With strained cells' stresses (r²SCAN), we obtain for Rh7As5Se11 (space group #146) (temperature: 600, bands: hse06, carriers: electrons, doping: 19) a longitudinal modulus M passed to AMSET of 217 GPa.